Q: What does LAK + a wind-force scattering model give for the migration of a lattice Si atom into a neighboring V_Si site in titanium silicide (TiSi2) in Cmcm, #63 (Si(4c) → Si(4c) jump between equivalent sites, d = 2.51 Å, fractional displacement (0.5, 0, 0.5), site with nearest neighbor Si at 2.51 Å) (remark: the same calculation in r2SCAN missed its lab check; the scattering model may not suit this case; its sign is often wrong in transition metals)?
A: The electromigration wind-force coefficient K, Z*_wind × ρ, with j parallel to the jump vector (negative = force in the direction of electron flow) is -147 uOhm cm.

Q: What does B2GP-PLYP-D3(BJ)//ωB97X-D3(BJ) give for the gas-phase dissociation SnF4(PMe3) → SnF3(PMe3) + F (remark: not checked against measurements)?
A: The bond dissociation energy at 0 K is 4.87 eV.

Task: estimate the r2SCAN with semicore states result for a Ga atom (bonded to 4 O at 1.82 to 1.88 Å) (the lower in coupling of 2 such) in amorphous mixed oxide of indium, gallium and zinc in the atomic proportions 2:3:1 (melt-quench model no. 1, without defects) (remark: such values missed their lab check; a learned potential made the glass).
Answer: ⁷¹Ga quadrupolar coupling constant C_Q -11.5 MHz

Q: What does HSE06-D3(BJ)//r2SCAN+rVV10 give for the reaction SiH2Cl2(g) → SiHCl2* + H* (dissociative adsorption) at the two atoms of one dimer (bare Ge and bare Ge) on clean Si(001)-2×1, with its top layer of Ge (2.36 nm² cell) (remark: not checked against measurements)?
A: The adsorption energy of the reactant before it reacts (negative values mean binding) is -0.62 eV and the energy of the product relative to the separated reactants is -1.97 eV.

Task: estimate the DFT-r2SCAN result for an O atom (neighbours Ga at 1.98 Å (which has 4 O), Zn at 2.01 Å (4 O), In at 2.09 Å (5 O), Zn at 2.22 Å (5 O); 2.31 Å from the defect) at an O vacancy holding one H (charge -1; as H on metal; the missing O was bonded to 2 In and 1 Ga; nearest metals In at 1.4 Å, In at 2.1 Å, Ga at 2.7 Å, Ga at 3.2 Å and Zn at 3.2 Å) in a-InGaZnO4 (low density, 5.53 g/cc) (remark: such values missed their lab check; a learned potential made the glass; it may ionize in a larger cell; metals trap two of the electrons, and in HSE06 such forms are almost never as stable as charge +1; the sign means little, as η is near 1).
Answer: ¹⁷O quadrupolar coupling constant C_Q 3.61 MHz and asymmetry parameter η of the electric field gradient tensor 0.96

Q: What does DFT-PBEsol give for a supported W_6 cluster on a single layer of MoTe2 (lowest-energy isomer identified, without surface reaction) (remark: the same calculation in r2SCAN+rVV10 missed its lab check; an atom lies within the surface; includes the cost of raising sunken adatoms to the surface; rests on an intact structure that is metastable against reacting with the surface)?
A: The energy gain per atom on clustering of isolated adatoms (positive if clustering is favorable) is 0.38 eV and the dissociation energy for loss of one atom as an isolated adatom is 1.92 eV.

Q: What does rev-vdW-DF2 give for H2O on clean Rh(111) (molecular adsorption, coverage 1.01 nm⁻²) (remark: the same calculation in r2SCAN+rVV10 missed its lab check)?
A: The electronic adsorption energy ΔE_ads, exothermic negative is -0.51 eV.

Task: estimate the ωB97X-D3(BJ) result for gas-phase SiH2Cl2 activation by RhCl(CO)2 through oxidative addition to yield RhH(SiHCl2)Cl(CO)2.
Answer: ΔS_rxn at 298 K and 1 bar -167.1 J/(mol K) and vibrational zero-point term in Δ_rH 2.9 kJ/mol